RbGaSbH (P3m1)
functional: r²SCAN
m_e*: 0.08 m0

BaCu2Al (P6_3/mmc, #194), (10-10) face, slab thickness = 11.1 Å
functional: HSE
remark: doubtful: it includes the strain energy of another functional's geometry
surface energy per unit area: 0.96 J m-2

La6AgAuO12 (C2/m, #12)
functional: SevenNet-0 (machine-learned potential)
mean atomic volume: 15.8 Å3/atom

full-Heusler VRu2Ga
functional: GGA-PBEsol
mean atomic volume: 13.2 Å3/atom

MgVO3 (Cmcm)
functional: r2SCAN0
calculated E_LUMO − E_HOMO: 5.311 eV
maximum atom-resolved spin moment: 0.798 μ_B

1T-tin diselenide (P-3m1, #164)
functional: HSE06+D3(BJ)
calculated band-gap energy: 1.31 eV
experimental value: band gap 1.0 eV (CdI2 type (C6), indirect)

SrInAlTe4 (P4/nbm), (100) surface, 8.2 Å film
functional: r²SCAN
EA: 4.00 eV

MnRu7Si4 (Cm, #8), closely spaced dopants
functional: r²SCAN
remark: doubtful: it includes the strain energy of another functional's geometry
energy change ΔE on forming the pair from isolated defects: -0.031 eV

Ba4CuZn (P4/mmm, #123)
functional: r²SCAN
ΔH_f: -0.05 eV per atom

RhPtPd6 (P4/mmm)
functional: GGA-PBEsol
lattice parameter a: 3.866 Å
lattice constant c: 7.737 Å

Mo3GeSi5 (Imm2, #44), (010) face, slab thickness = 14.4 Å
functional: r²SCAN
mean distance to the closest neighbouring atom: 2.569 Å
geometric slab thickness excluding atomic radii: 12.85 Å
separation of the closest pair of atoms: 2.515 Å

BaSrGa2Al2 (P4mm, #99)
functional: r²SCAN
density of electronic states g(E) within roughly 0.4 eV on either side of the Fermi level: 0.268 states/eV per atom

HfCrRuAl (F-43m, #216)
functional: MACE-MPA-0 (machine-learned potential)
remark: without LO-TO splitting
maximum zone-center phonon frequency (no LO-TO splitting): 295 1/cm

orthorhombic perovskite YGaO3, germanium replacing gallium, 1 of 8 replaced
functional: HSE
remark: doubtful: it includes the strain energy of another functional's geometry
energy of substitution: 3.39 eV

AgGa6Sn (P4/mmm, #123), neutral gallium monovacancy (next to 2 Ag, 8 Ga and 2 Sn), 32-atom supercell, referenced to the pure elements
functional: r²SCAN
remark: doubtful
energy of formation: -0.18 eV

Ba2AuO2I (R-3m, #166)
functional: MACE-MPA-0 (machine-learned potential)
remark: without LO-TO splitting
maximum zone-center phonon frequency (no LO-TO splitting): 536 1/cm

NiPdPt6Ge4 (Pm, #6)
functional: GGA-PBEsol
remark: doubtful: it relaxed to a cell whose proportions differ from the given one's by over 8%
ΔH_f: -0.38 eV per atom

Sc4Pd2NiZn (R-3m, #166)
functional: optPBE-vdW
remark: doubtful: it includes the strain energy of another functional's geometry
ΔH_f: -0.68 eV per atom

Ti2Ir2SiGe (P-6m2, #187)
functional: LDA
remark: doubtful: the cell and its end members may not have kept one structure
energy of mixing ΔE_mix (reference states: TiIrGe and TiIrSi, both in space group P-6m2): 5.823 meV atom⁻¹

AsP, sheet
functional: r2SCAN+D3(BJ)-ATM
EA: 3.95 eV

CuInCl4 (I-4, #82), neutral copper monovacancy, 30-atom supercell, referenced to the pure elements
functional: r²SCAN
energy of formation: 0.47 eV

Cd6S2Se3Te (Cm), As substituting for Se (site 2 of 3), 1 in 9
functional: r²SCAN
energy of substitution: 2.12 eV

IrAlO4 (I4_1md, #109)
functional: HSE
density of electronic states g(E) within roughly 0.4 eV on either side of the Fermi level: 0.161 states/eV per atom

ScHfCu (P4/nmm, #129), (100) face, slab thickness = 7.8 Å
functional: GGA-PBEsol
workfunction: 3.54 eV

MgSc2Br6 (C2/m, #12), neutral scandium monovacancy, 27-atom supercell
functional: rev-vdW-DF2
density of electronic states g(E) within roughly 0.4 eV on either side of the Fermi level: 0.455 states/eV per atom

La3IrPt (C2/m)
functional: GGA-PBEsol
density of electronic states g(E) within roughly 0.2 eV on either side of the Fermi level: 0.693 states/eV per atom
VRH shear modulus G: 18.61 GPa
E_Hill: 50.48 GPa
isotropic Poisson ratio (VRH): 0.356
longitudinal sound velocity v_l (polycrystalline): 3.048 km s⁻¹
S-wave velocity of the polycrystalline material: 1.441 km s⁻¹

Nb5Se4 (I4/m, #87), gold replacing niobium (12-fold site), 1 of 15 replaced
functional: GGA-PBEsol
density of electronic states g(E) within roughly 0.4 eV on either side of the Fermi level: 0.542 states/eV per atom

Zr3Zn3N (Fd-3m, #227), antimony replacing zinc (12-fold site), 1 of 12 replaced
functional: r²SCAN
energy of substitution: 0.07 eV

Nb5WMo4 (P4/mmm, #123), (101) face, slab thickness = 12.5 Å
functional: r²SCAN
mean distance to the closest neighbouring atom: 2.694 Å
geometric slab thickness excluding atomic radii: 11.73 Å
separation of the closest pair of atoms: 2.564 Å

Cu3Si (P63/mmc), (0001) surface, 6.1 Å film
functional: GGA-PBEsol
remark: doubtful
workfunction: 4.94 eV

TiNiSb (F-43m, #216), copper replacing nickel, 1 of 8 replaced
functional: r²SCAN
lattice parameter a: 5.926 Å
average nearest-neighbor distance at the 8-coordinate dopant site: 2.599 Å
atomic volume change ΔΩ/Ω_0: 0.769 %

Mn2Pt5Zn (Pbam, #55), (100) face, slab thickness = 13.6 Å
functional: GGA-PBEsol
workfunction: 4.66 eV